Formula; Symmetry; Case; Theory; Result
monoclinic In2Cu7FeMg2; P2_1; middle pair; HSE12s; "near-Fermi-level density of states (DOS, window half-width ≈ 0.4 eV) 0.315 states/eV per atom; spin polarization near the Fermi level 2.48 %; net spin magnetization integrated over the cell 6.751 Bohr magnetons; largest atomic spin magnetic moment 3.577 Bohr magnetons"
orthorhombic Ni2WNbGe2; Pmn2_1; -; DFT-HSE06; "near-Fermi-level density of states (DOS, window half-width ≈ 0.4 eV) 0.325 states/eV per atom; ΔE_mix vs. Pnma NbNiGe and Pnma WNiGe -14.71 meV per atom"
tetragonal In2CdAlAg4La2; P4mm; -; WC; near-Fermi-level density of states (DOS, window half-width ≈ 0.4 eV) 0.692 states/eV per atom
CoNi7Si2Ge2; Pm; -; MGGAC; near-Fermi-level density of states (DOS, window half-width ≈ 0.4 eV) 0.437 states/eV per atom
MgZr3C2; P63/mmc; -; DFT-r2SCAN; near-Fermi-level density of states (DOS, window half-width ≈ 0.4 eV) 0.516 states/eV per atom
cubic Fe2La; Fd-3m; neutral O interstitial defect (O_i), 24-atom cell; HSEsol; "near-Fermi-level density of states (DOS, window half-width ≈ 0.4 eV) 0.540 states/eV per atom; spin polarization near the Fermi level -24.46 %; largest atomic spin magnetic moment 2.862 Bohr magnetons"
infinite-layer CuCaO2; -; Cd-on-Cu substitution (CdCu), 25% Cd; DFT (LDA); near-Fermi-level density of states (DOS, window half-width ≈ 0.4 eV) 0.141 states/eV per atom
monoclinic Al4Hf11CaN4; Cm; -; DFT-r2SCAN; near-Fermi-level density of states (DOS, window half-width ≈ 0.4 eV) 0.466 states/eV per atom
trigonal Nb4TaZrN6; P3m1; -; DFT-HSE06; near-Fermi-level density of states (DOS, window half-width ≈ 0.4 eV) 0.168 states/eV per atom
Ti4VC2N3; R3m; -; DFT-HSE06; near-Fermi-level density of states (DOS, window half-width ≈ 0.4 eV) 0.293 states/eV per atom
Ti5Ir3; P4/mmm; -; OFR2; near-Fermi-level density of states (DOS, window half-width ≈ 0.4 eV) 0.732 states/eV per atom
hexagonal Cu3SrSi2; P6_3/mmc; Ge-on-Si substitution (GeSi), 1 in 12; HISS; near-Fermi-level density of states (DOS, window half-width ≈ 0.4 eV) 0.326 states/eV per atom